First-principles data

We ran transition-state theory on optB88-vdW//r²SCAN+rVV10 (no better than guessing on published processes) on the initial uptake of HfCl4 after the inhibitor acetic acid (100 Pa; a layer with a one-molecule gap in each cell wherever it stays) on disordered RuO2 layer on Ru(0001), with 3.8 OH per nm² (a model of ruthenium's native oxide) versus amorphous SiO2 with 4.1 OH per nm² (at 10 Pa precursor) (remark: r2SCAN+rVV10 missed its lab check on sticking probabilities; first steps on ideal surfaces, not a film's selectivity; one patch of a glass that a learned potential made; the slab has a lower form; this approach missed its lab check on selectivity; uptake on SiO2 may be too low; uptake on oxidised Ru is rough) and found that its log10 of the uptake rate on oxidised Ru over that on SiO2 (150 °C) is 0.0.
When interstitial H in amorphous In-Zn oxide (In:Zn = 1:2) (charge +1, as a hydroxyl whose O is bonded to Zn at 1.99 Å, Zn at 2.01 Å, In at 2.21 Å, with the next O 1.42 Å from H) is calculated with r²SCAN (remark: a learned potential made the glass; this method's wavenumbers just missed their lab check), the harmonic O-H stretch wavenumber is 2497 cm-1, the O-H bond length is 1.026 Å and the Bader charge of H is 0.62 e.
When gaseous TiF2Cl2 is calculated with PBE0-D3(BJ), the dipole moment is 0.23 D, the HOMO energy is -9.86 eV, the calculated HOMO-LUMO gap is 6.33 eV, the zero-point energy is 20.2 kJ/mol, the standard entropy at 298 K is 344 J/(mol K) and the harmonic wavenumber of the strongest infrared band is 803 cm-1.
We ran r²SCAN+rVV10//rev-vdW-DF2 on an adlayer of atomic F on Si-terminated NbSi2(10-12) (1.53 nm² cell) (remark: not checked against measurements; the surface itself rearranges; lies above a mixture of thinner and denser layers in rev-vdW-DF2) and found that its mean formation energy per adsorbate (5.9 per nm², against F2(g)) is -4.22 eV.
When wurtzite Al0.67Sc0.33N with Si on 8.33% of the cation sites and C on 8.33% of the anion sites (stress-free, one quasi-random Al28Sc16Si4C4N44 cell) is calculated with r²SCAN (remark: the same calculation in r2SCAN+rVV10 missed its lab check), the optical permittivity perpendicular to c is 5.22 and the optical permittivity along c is 5.53.
We ran r²SCAN+rVV10 on a surface Rh atom (bonded to 9 Rh, and to N of the adsorbate; 0.1 Å above the adsorbate-free surface's top heavy atom; one of 4 alike) beside the adsorbed product of the step N2H4 → NH2* + NH2* (N2H4 dissociates at its N-N bond) on clean Rh(111) surface (1.01 nm⁻² coverage) (remark: the product may have lower forms) and found that its shortest bond length Rh-Rh is 2.67 Å, its longest bond length Rh-Rh is 2.74 Å and its bond length Rh-N (to the adsorbate) is 2.06 Å.
We ran transition-state theory on ωB97M(2)//PBE0-D3(BJ) on the gas-phase reaction Si(vinyl)(OMe)3 → SiH(OMe)3 + C2H2 (remark: not checked against measurements) and found that its log10 of the high-pressure rate constant in s⁻¹ (200 °C) is -29.5, its log10 of the high-pressure rate constant in s⁻¹ (300 °C) is -22.0 and its log10 of the high-pressure rate constant in s⁻¹ (400 °C) is -16.7.
We ran rev-vdW-DF2 on BH₂Cl(ads) → BHCl(ads) + H(ads) on the Co(0001) surface (remark: this method missed its lab check) and found that its activation barrier from the adsorbed reactant is 0.28 eV and its energy of the transition state relative to the gas-phase reactant is -1.74 eV.
We ran RPBE on rescaled r²SCAN geometries on an unsupported 1.79-nm-thick nanosheet with (100) faces, made of Al in Fm3̄m (9-layer slab at 300 K, current in the [001] direction) (remark: not checked against measurements) and found that its ballistic conductance per width (Fermi level shifted by -0.2 eV) is 31.7 G₀/nm, its ballistic conductance per width (Fermi level shifted by -0.1 eV) is 32.3 G₀/nm, its ballistic conductance per width (Fermi level shifted by +0.1 eV) is 34.8 G₀/nm and its ballistic conductance per width (Fermi level shifted by +0.2 eV) is 35.6 G₀/nm.
When Bi_As at the (111) CTB in AsIn in F4̄3m (rotational twin, charge state 0) is calculated with r²SCAN (remark: not checked against measurements), the segregation energy (on the site nearest the fault plane, negative if bound) is -0.009 eV and the change in the fault energy per 1% of sites (estimated for a dilute random solution) is 0.0 mJ/m².
We ran r²SCAN on an O atom (bonded to 3 In and 1 Zn; 3.76 Å from the defect) at interstitial H (charge -1; as H on metal; nearest metals In at 1.9 Å, In at 2.1 Å, In at 2.9 Å, In at 3.0 Å and Zn at 3.4 Å) in amorphous mixed oxide of indium, gallium and zinc in the atomic proportions 4:1:1 (remark: such values missed their lab check; a learned potential made the glass; usually not the lowest form at this charge; the sign means little, as η is near 1) and found that its quadrupole coupling C_Q of ¹⁷O is 1.70 MHz and its field-gradient asymmetry η is 0.93.
When intact Si–O bond near the amorphous HfO₂/amorphous SiO₂ interface (1.3 Å into the amorphous SiO2 from interface 1, total charge 0, reaction: Si-O + H2 → Si-H + H-O) is calculated with r²SCAN + transition-state theory with a kT/h prefactor (remark: one path at one site in one model; the products have a lower arrangement; not checked against measurements), the log10 of the zero-point-corrected reverse rate per second (at 125 °C) is 2.8 and the log10 of the zero-point-corrected reverse rate per second (at 400 °C) is 7.2.
When the bound C–vacancy pair, with the vacancy on the Al site, in AlRh in Pm3̄m (C coordinated by 1 Al and 4 Rh) is calculated with RPBE on rescaled r²SCAN geometries (remark: not checked against measurements), the binding energy of interstitial C to the vacancy (positive if they attract, without zero-point energy) is 0.38 eV and the binding energy of interstitial C to the vacancy (positive if they attract, with zero-point energy from r2SCAN) is 0.41 eV.
When the elementary step MoF₅* + SiCl₃* → MoF₄* + SiCl₃F* on Si-terminated Mo₃Si(110) is calculated with r²SCAN+rVV10//rev-vdW-DF2 (remark: this method puts whole depositions too far uphill; a bond is so stretched that an adsorbate may be little more than its pieces), the reaction energy (each species adsorbed separately) is 0.09 eV.
When gaseous MoOI2⁻ (doublet, anion of: diiodooxomolybdenum) is calculated with ωB97M-V//ωB97X-D3(BJ), the electronic energy of the quartet relative to the doublet is 0.24 eV.
We ran r²SCAN on non-polar orthorhombic (Pbcn) HfO2 with La on 6.25% of the cation sites and W on 3.12% of the cation sites (stress-free, one quasi-random Hf29La2WO64 cell) (remark: not checked against measurements) and found that its shortest edge of the pseudocubic cell is 4.958 Å, its middle edge of the pseudocubic cell is 5.240 Å and its longest edge of the pseudocubic cell is 5.750 Å.
When Ir(CH₂CHCH)(CO)₃(ads) → Ir(CO)₃(ads) + CH₂CHCH(ads) on IrSi(011) with Si termination, axes b < a < c is calculated with optB88-vdW//rev-vdW-DF2 (remark: this method puts whole depositions too far uphill), the reaction energy (each species adsorbed separately) is -1.12 eV.
We ran r²SCAN+rVV10 on P42/nmc tetragonal ZrO₂, Ni on 9.38% of cation sites, compensating O vacancies on 4.69% of O sites (fully relaxed, single Zr₂₉Ni₃O₆₁ SQS) (remark: this method missed its lab check) and found that its mean static permittivity (at fixed strain) is 33.4, its lowest principal static permittivity (at fixed strain) is 25.5, its middle principal static permittivity (at fixed strain) is 33.2 and its highest principal static permittivity (at fixed strain) is 41.4.
We ran RPBE//rev-vdW-DF2 on CH(ad) + O(ad) → C(ad) + OH(ad) on (211)-oriented Ir (remark: not checked against measurements) and found that its reaction energy (each species adsorbed separately) is 0.39 eV.
When the reaction Si2H6(g) → SiH3* + SiH3* (dissociative adsorption; SiH3 goes to the Sb atom and SiH3 to the Si atom) at the two atoms of one dimer (bare Si and bare Sb) on otherwise hydrogen-covered silicon (001)-(2×1) surface (A = 2.36 nm² per surface cell) is calculated with r²SCAN+rVV10 (remark: this method missed its lab check on barriers; other bonds change too; the surface rearranged as it relaxed), the activation barrier (from the start of the path) is 0.74 eV, the transition-state energy (relative to the separated reactants) is 0.48 eV, the reverse barrier is 0.87 eV and the overall barrier (largest rise from any state to a later one) is 0.74 eV.
We ran r²SCAN on an In atom (bonded to 6 O at 2.10 to 2.40 Å) in a-InGaO (In:Ga = 1:1) (undefected host, quenched structure no. 4) (remark: such values missed their lab check, which had only other elements; a learned potential made the glass) and found that its quadrupole coupling C_Q of ¹¹⁵In is 161 MHz and its field-gradient asymmetry η is 0.69.
When rock salt GaN with Zn on 25% of the cation sites and Ti on 25% of the cation sites (stress-free, one quasi-random Ga24Zn12Ti12N48 cell) is calculated with GGA-PBEsol (remark: the same calculation in HSE06 missed its lab check), the calculated band gap (counting any defect levels) is 0.87 eV.
When the Si adatom on LuSi(001) (CrB-type, Lu/Si-terminated) (surface reconstruction not considered) is calculated with GGA-PBEsol (remark: the same calculation in r2SCAN missed its lab check on pure metals' adatoms; this ideal face wouldn't be stable in equilibrium), the migration barrier (along [100]) is 1.49 eV and the migration barrier (across [100]) is 1.98 eV.
We ran DD-PBE0 on an O vacancy in amorphous InGaZnO4 of low density (4.75 g/cm³) (168-atom sample no. 6) (remark: a learned potential made the glass; not checked against measurements) and found that its long-range migration barrier from the deepest site (charge +2) is 1.97 eV.